DFT results

| Crystal | System | Theory | Remark | Result |
|---|---|---|---|---|
| glassy Ta₂O₅ | reaction Ta-O + HCl → Ta-Cl + H-O of one molecule with one Ta-O bond, at one 1.93 Å bond picked as typical, with the attacked Ta bonded to 5 O, and the leaving O to 2 Ta at an angle of 135° to the bond | PBE0-D3(BJ) on r2SCAN+rVV10 geometries | a learned potential made the glass; the molecule falls apart with no barrier; the attacked bond doesn't fully break | calculated gap of the cell at Γ (in the product) 5.34 eV |
| nickel grain boundary diffusion in fcc aluminum at the Σ9 (221)[11̄0] symmetric tilt GB | - | RPBE | the same calculation in r2SCAN missed its lab check | segregation energy from its most stable site in bulk Al (negative if bound) -0.67 eV |